At the SevenNet-0+D3(BJ) (machine-learned potential) level, GeO8Si3 (P312) (P312 ordering, 38% unlike pairs) shows an E_f of -2.53 eV per atom. At the r2SCAN level, BiCuFN (P3m1) shows a calculated bandgap of 0.53 eV.